LaGa2SiGe (No. 156)
functional: vdW-DF-C09
remark: doubtful: it includes the strain energy of another functional's geometry
ΔH_mix relative to LaGa2Ge2 (P-3m1) and LaGa2Si2 (P-3m1): -0.923 meV/atom